crystal, space group, system, theory, V/N [Å^3/atom]
WCuAl2, No. 139, -, r²SCAN+SOC, 14.2
CaCd3, No. 221, -, DFT-r2SCAN, 24.5
W2RuPt, No. 139, -, optB88-vdW, 15.3
CsKBrI, No. 160, +2% strain applied along the [0001] axis, PBEsol+D3, 42.7
RbCdInBr6, No. 149, -, SevenNet-l3i5 (machine-learned potential), 38.8
TiNiAl, No. 194, -, DFT-r2SCAN, 13.7
BTe, No. 166, -, rev-vdW-DF2, 20.7
KYO2, No. 194, -, DFT-r2SCAN, 16.0